{"formula": "HfO2", "sg": "Pca21", "case": "C on O's site next to Zr on Hf's site, charge +1, spin 1/2, on the O site with 4 Hf at a mean 2.18 Å, about C1 symmetry, nucleus: Hf with 7 O at 2.03 to 2.25 Å, 4.51 Å from the atom with the most spin", "xc": "PBEsol on HSE06 geometries", "remark": "the electron may be partly the host's own", "N↑ − N↓ in the atom's Voronoi cell [electrons]": 0.006}